Computed values

CCSD(T)//ωB97X-D3(BJ) predicts that the protolysis reaction H2O + Si(CH3)2(N(CH3)2)(OH) → CH4 + Si(CH3)(N(CH3)2)(OH)2 in the gas phase (remark: the same calculation in ωB97M-V missed its lab check on activation energies) has a Δ‡H at 298 K (singlet PES, referenced to separated reactants) of 178.8 kJ mol⁻¹.
DFT (r2SCAN) predicts that C on Al's site next to Zn on Al's site in α-Al2O3 [R-3c] (charge +1, C1 symmetry, local vibrational mode: the highest of 3, mainly a stretch of O-C) has a KE(defect C)/KE(mode) of 0.74, a squared amplitude of the normalised mass-weighted eigenvector on one O atom at a distance of 1.28 Å from the defect C of 0.19, a mode kinetic energy fraction on O at 1.30 Å from the defect C atom (higher value of 2 such neighbors) of 0.03, a fraction of the mode's kinetic energy on an O atom 1.30 Å from the defect's C (smaller fraction of 2 such atoms) of 0.02 and a polar angle θ of the displacement relative to c (defect C) of 88 degrees.
HSE06 on r2SCAN geometries gives a Ga atom (bonded to 5 O at 1.85 to 2.04 Å) in amorphous In-Ga-Zn oxide (In:Ga:Zn = 1:4:1) (defect-free, quenched sample 5) (remark: such values missed their lab check; a learned potential made the glass) a C_Q (e²qQ/h) of ⁷¹Ga of -15.0 MHz.
HSE06 on r2SCAN geometries gives an O atom (bonded to 2 In and 2 Ga at 1.83 to 2.58 Å) in amorphous In-Ga-Zn oxide (In:Ga:Zn = 2:1:2) (defect-free, quenched sample 5) (remark: such values missed their lab check; a learned potential made the glass) an oxygen-17 quadrupolar coupling C_Q of 4.46 MHz.